First-principles data

(Bi$_x$As$_{1-x}$)$_2$S$_3$ (x = 0.9375) in Pnma, #62, random substitutional alloy by HSE06 => calculated E$_g$^SOC 1.54 eV, calculated minimum direct energy gap 2.18 eV
Pb$_x$Ba$_{1-x}$Te (x = 0.257) in Fm$\bar{3}$m, #225, random substitutional alloy by HSE06 => calculated E$_g$^SOC 2.30 eV, calculated bandgap bowing coefficient b 2.61 eV
InP$_{1-x}$Sb$_x$ (x = 0.111) in F$\bar{4}$3m, #216, random substitutional alloy by HSE06 => calculated E$_g$^SOC 1.08 eV, calculated bandgap bowing coefficient b 1.50 eV, E$_g$ bowing b including spin-orbit effects 1.72 eV
In$_x$Ga$_{1-x}$P (x = 0.754) in F$\bar{4}$3m, #216, random substitutional alloy by HSE06 => calculated E$_g$^SOC 1.63 eV, calculated bandgap bowing coefficient b 0.61 eV